Task: estimate the LAK on r2SCAN geometries result for a Zn atom (neighbours O at 1.85, 1.95 and 2.01 Å; nearest metal In at 2.99 Å; 2.25 Å from the defect) at an O vacancy holding one H (charge 0; as H on metal; the missing O was bonded to 1 In, 1 Ga and 1 Zn; nearest metals In at 1.7 Å, Zn at 2.2 Å, Zn at 3.2 Å, In at 3.4 Å and Ga at 3.4 Å) in low-density amorphous structure of InGaZnO₄ at 4.75 grams per cubic centimetre (remark: not checked against measurements; a learned potential made the glass; the isotropic part lacks core polarization; this form is never the stable one in HSE06).
Answer: ⁶⁷Zn isotropic hf coupling 5.3 MHz, smallest-magnitude principal value of the ⁶⁷Zn hyperfine tensor 3.2 MHz, ⁶⁷Zn hyperfine principal value (intermediate in magnitude) 4.5 MHz and principal value of A(⁶⁷Zn) with the largest magnitude 8.1 MHz